DFT results

Within B3LYP-D4/C-PCM with no outer waters, Pb(C3H4N2)(OH)(H2O)2⁺ (aq) (distorted seesaw, singlet, ligand bound by 1 ring N, protonated at ring N; ligand, in any protonation state: pyrazole) is found to have a d(Pb–N_ring) of 2.475 Å, a Pb–OH distance of 2.252 Å, a d_min(Pb–OH2) of 2.634 Å and a max. lead–water bond length r(Pb–O_w) of 2.652 Å.